First-principles data

At the hybrid DFT (HSE06) level, LaAgTe [P4/nmm] shows a DOS within ~0.2 eV of E_F of 0.219 states/eV per atom. According to N12, trigonal As3B2Ga4Sb3 [P3m1, no. 156] (+1.5% (0001) biaxial strain, out-of-plane dimension fixed) has a frequency of the lowest Γ-point optical mode (negative values denote imaginary frequencies) of 36.59 cm-1. At the DFT-PBEsol level, YAu2 [I4/mmm] (on the lattice of HfAu2) shows a C13 of 158.4 GPa, a C33 of 355.8 GPa, a C44 of 73.62 GPa and a VRH Poisson's ratio of 0.363. According to hybrid DFT (HSE06), tetragonal Pd5Rh [P4/mmm, no. 123] has a frequency of the lowest Γ-point optical mode (negative values denote imaginary frequencies) of 62.08 cm-1. At the DFT (LDA) level, cubic CrV [Pm-3m, no. 221] shows an atomic volume of 11.6 Å3/atom. At the MACE-MPA-0 (machine-learned potential) level, La6AsP3 [Cm] shows an E_form of -1.22 eV per atom. According to DFT (r2SCAN), TiNbWAl [P4mm] has an atomic volume of 16.5 Å3/atom. According to DFT-PBEsol, rhombohedral ordered MgSe0.5Te0.5 [R-3m, no. 166] has a frequency of the lowest Γ-point optical mode (negative values denote imaginary frequencies) of 78.79 cm-1, a ⟨ε_∞⟩ of 7.940 and a directionally averaged long-wavelength refractive index of 2.818. At the hybrid DFT (HSE06) level, W3VCN [Imm2] (-3% biaxial strain in the (010) plane) shows a DOS within ~0.2 eV of E_F of 0.260 states/eV per atom, a strain energy per atom of 57.99 meV per atom and a mean in-plane stress σ_∥ (positive = tensile) of -28.47 GPa. According to DFT-PBEsol, cubic ordered LaSb0.75As0.25 [Pm-3m, no. 221] has a modulus of rigidity (Hill average) of 33.08 GPa, a Young's modulus E in the Hill approximation of 83.81 GPa, a highest zone-center phonon frequency of the computed cell of 148.9 cm-1, an energy relative to the composition-weighted average of LaSb and LaAs in their Fm-3m forms of 33.10 meV per atom, a VRH Poisson's ratio of 0.267 and a longitudinal acoustic velocity (polycrystalline average) of 4.034 km/s. According to r²SCAN+D3(BJ), rhombohedral Pt3S4SeTe [R3, no. 146] has an E_form of -0.47 eV per atom. According to hybrid DFT (HSE06), tetragonal NaO2Sm [I41/amd, no. 141] has a computed E_gap of 0.00 eV. At the hybrid DFT (HSE06) level, rhombohedral F6MoV [R-3, no. 148] shows a net magnetization of 0.62 μ_B/atom. At the DFT (r2SCAN) level, Cu2CdPbS2Se2 [C2] (+3.6% shear strain between [010] and [100]) (remark: without LO-TO splitting) shows a top zone-centre optical mode of 280 cm-1. At the DFT-PBEsol level, HgZn2SSe2 [P3m1] shows an atomic volume of 23.2 Å3/atom. According to r²SCANh, KScPo2 [P63/mmc] has a computed E_gap of 1.49 eV.